First-principles data

HSE06 predicts that CaRhCu4 (F-43m) has a N(E) within ~0.4 eV of E_F of 0.305 states/eV per atom.
PBEsol predicts that a Si atom occupying an As lattice site (SiAs) in Tl2CuAsO4 (#4) (1 in every 4 substituted) has a ΔE_sub of -3.72 eV.
HSE06 gives In5GaP6 (C2) a ΔE_f of -0.36 eV/atom.
HSE06 gives a Se atom occupying a S lattice site (SeS) (site 1 of 3) in silver thioarsenate (#31) (1 in every 16 substituted) a calculated maximum bandgap in the neighbourhood of the Fermi energy of 1.524 eV and a calculated occupied-unoccupied gap of 1.524 eV.